Calculated properties

Calculations on the (010) surface of Ba2PdH4 (Pnma) with r2SCAN+rVV10 yield an electron affinity (semilocal DFT) of 1.58 eV and an ionization energy (IE) calculated with a semilocal XC functional of 3.44 eV.

Calculations on a H interstitial in lanthanum gallium garnet (Ia-3d, cubic) with the study of a defect (r2SCAN, against HSE06's band edges) yield a formation energy of the defect with the Fermi level at mid-gap, under growth conditions that favour it of 0.29 eV.

With r²SCAN, we obtain for the (10-13) surface of La3Al4Si6 (P-3m1) a surface energy per unit area of 0.79 J/m2.

With r²SCAN, we obtain for IrFe5 (100) (Cmmm, orthorhombic) a surface energy per unit area of 2.54 J/m2.

With HSE06, we obtain for Al15Ag16SbSe8S24 (P1, triclinic) an E_form of -0.81 eV atom⁻¹.

Calculations on Ga4CaBaO8 (Imm2, orthorhombic) with r2SCAN+U, scaled to measurement yield a r2SCAN+U-derived photon energy of Mn(II) emission of 1.80 eV.

Experimentally, Fe0.5Ni0.5 (alloy, Fm-3m) has an ordered moment of 2.6 μB (for Fe, neutron diffraction and magnetometry). Experimentally, NiFe (Fm-3m) has a saturation magnetisation of 1.596 T (298 K). Calculations on L10 NiFe with r²SCAN yield a maximum magnetic moment on an individual atom of 2.95 μB, a magnetisation μ_0M of 1.85 T, a magnitude of the spin polarisation of the Fermi-level density of states of 55 % and a magnetic energy difference ΔE = E_other − E_FM (lowest-energy other order) of 137 meV per magnetic atom.

With HSE06, we obtain for Ag2ZnSiO4 (Pc) a calculated band gap of 2.23 eV.